DFT results

beryllium diffusion along the Σ5 (210)[001] symmetric tilt grain boundary in fcc rhodium by DFT-PBEsol (remark: the same calculation in r2SCAN missed its lab check) => activation energy for migration of the Be interstitial or interstitialcy along [001] 1.84 eV, activation energy for migration of the Be interstitial or interstitialcy along [12̄0] 2.56 eV